{"compound": "CsI7", "space_group": "Cmcm", "system": "(111) surface", "method": "r2SCAN+rVV10", "remark": "perhaps lowered by a distortion", "surface energy [J/m2]": 0.1}
{"compound": "Na2Sn2Se3 (100)", "space_group": "I213", "method": "r2SCAN+rVV10", "surface energy [J/m2]": 0.5}
{"compound": "wolframite-type NiWO4 (11-1)", "method": "r2SCAN", "surface energy [J/m2]": 0.9}
{"compound": "NaGe3Te4 (111)", "space_group": "Cmmm", "method": "r2SCAN+rVV10", "surface energy [J/m2]": 0.3}
{"compound": "Bi8CuAl7(BO3)16 (010)", "space_group": "P1", "method": "r2SCAN", "remark": "may be polar", "surface energy [J/m2]": 0.8}
{"compound": "Ca3WO6 (10-17)", "space_group": "R3", "method": "r2SCAN+rVV10", "remark": "may be polar", "surface energy [J/m2]": 1.4}
{"compound": "DyPdCd2 (001)", "space_group": "Cmcm", "method": "r2SCAN", "surface energy [J/m2]": 1.1}
{"compound": "La2SbO2", "space_group": "I4/mmm", "system": "(100) surface", "method": "r2SCAN", "surface energy [J/m2]": 0.7}
{"compound": "Ni9Ge4B2 (110)", "space_group": "I-42m", "system": "spin-restricted", "method": "r2SCAN", "surface energy [J/m2]": 1.4}
{"compound": "HfTi3N (11-1)", "space_group": "C2/m", "method": "r2SCAN", "surface energy [J/m2]": 2.0}
{"compound": "Mo8BrF47 (112)", "space_group": "I4mm", "method": "r2SCAN+rVV10", "surface energy [J/m2]": 0.0}
{"compound": "ThOs2SiC (001)", "space_group": "Cmcm", "method": "r2SCAN", "surface energy [J/m2]": 2.2}
{"compound": "CaC2-III (111)", "method": "r2SCAN+rVV10", "surface energy [J/m2]": 0.6}
{"compound": "Zr5Ge3 (10-10)", "space_group": "P63/mcm", "method": "r2SCAN", "surface energy [J/m2]": 2.0}
{"compound": "SrCa7Zn8O16 (010)", "space_group": "Cm", "method": "r2SCAN", "surface energy [J/m2]": 1.5}
{"compound": "Ba3NiRu2O9 (10-10)", "space_group": "P63/mmc", "method": "r2SCAN", "surface energy [J/m2]": 0.9}
{"compound": "La2ZnO4 (100)", "space_group": "Cmce", "method": "r2SCAN+rVV10", "remark": "may be polar", "surface energy [J/m2]": 2.2}
{"compound": "DyRhBi (11-21)", "space_group": "P-62m", "method": "r2SCAN", "surface energy [J/m2]": 0.8}
{"compound": "Ga3AsTeSe2 (100)", "space_group": "Cm", "method": "r2SCAN+rVV10", "remark": "may be polar", "surface energy [J/m2]": 0.6}
{"compound": "Cd2Sb2O7", "space_group": "Imma", "system": "(001) surface", "method": "r2SCAN", "remark": "perhaps lowered by a distortion", "surface energy [J/m2]": 1.5}
{"compound": "chalcopyrite CdSnP2 (102)", "space_group": "I-42d", "method": "r2SCAN", "surface energy [J/m2]": 0.7}
{"compound": "Zr4C3O", "space_group": "C2/m", "system": "(101) surface", "method": "r2SCAN", "surface energy [J/m2]": 1.6}
{"compound": "Mg8Be7GeTe16", "space_group": "I-4", "system": "(114) surface", "method": "r2SCAN", "surface energy [J/m2]": 0.3}
{"compound": "(XeF2)(IF5)", "space_group": "I4/m", "system": "(121) surface plane", "method": "r2SCAN+rVV10", "surface energy [J/m2]": 0.2}